TlInTe [Pnma] by GGA-PBEsol → electronic DOS in a window of about ±0.4 eV centered on the Fermi energy 0.380 states/eV per atom
SnF4 [I4/mmm] by r2SCAN+D3(BJ) (remark: doubtful) → shortest bond length from F to its first coordination sphere 1.899 Å
Ni4Pt2FeCr [Pmmm] by DFT-LDA → calculated VBM–CBM gap 0.00 eV
rhombohedral BiFeO3 [R3c], +1% uniaxial strain along [0001] by r²SCAN (remark: not the ground state) → lattice parameter a 5.590 Å, c 14.12 Å, calculated density 8.157 g/cm^3, mean nearest-neighbour (NN) spacing 2.009 Å, shortest bond length from Fe to its first coordination sphere 1.941 Å, longest center-to-vertex distance in the Fe coordination polyhedron 2.181 Å; vs experimental value: unstrained BiFeO3 (R3c): density = 8.4 g/cm³; unstrained BiFeO3 (rhombohedrally distorted perovskite R3c): a = 5.58, c = 13.9 Å
Mo2NbTiN4 [Cm], P = 4.5 GPa by GGA-PBE → atomic volume 10.2 Å³/atom
C14 Laves phase NbFe2 [P63/mmc] by r²SCAN → electronic DOS in a window of about ±0.4 eV centered on the Fermi energy 0.968 states/eV per atom, spin polarisation in the vicinity of the Fermi level 23.87 %, largest single-site spin moment (m_max) 2.438 μ_B
MgPb2S2Se [Immm] by SCAN → me* 0.25 m₀
ZrHfO4 [Pmmn], P = 8 GPa by GGA-PBEsol → atomic volume 10.5 Å³/atom
ReMo3S8 [Pmm2], +2% (010) biaxial strain by PBE+D3(BJ) → lattice parameter a 3.196 Å, lattice constant b 11.94 Å, c 5.559 Å, calculated density 5.717 g/cm^3, mean nearest-neighbour (NN) spacing 2.400 Å, shortest bond length from Mo to its first coordination sphere 2.401 Å
rhombohedral TaBiBa2O6, -2% (0001) biaxial strain by MACE-MPA-0 (machine-learned potential) → atomic volume 16.0 Å³/atom
CoFe7B4 [Cmm2] by vdW-DF-cx (remark: doubtful: it includes the strain energy of another functional's geometry) → formation energy from the elements -0.38 eV atom⁻¹
W2MoO9 [P-3m1] by r²SCAN (remark: doubtful) → directional harmonic mean hole mass ⟨1/mh*⟩⁻¹ 1.660 m₀
Ni2GeSi [P21], +0.5% biaxial strain in the (001) plane by PET-MAD-S 1.6 (machine-learned potential) (remark: doubtful: it relaxed to a cell whose proportions differ from the given one's by over 8%) → strain energy 0.136 meV/atom, average of the two in-plane principal stresses (tension taken as positive) 0.325 GPa
SnMgGe2N4 [Cm], P = 5 GPa by r²SCAN → calculated VBM–CBM gap 1.20 eV
Ti3HfO8 [P3m1] by GGA-PBE → formation energy from the elements -3.11 eV atom⁻¹
SbSe [P63/mmc] by r²SCAN → calculated VBM–CBM gap 0.00 eV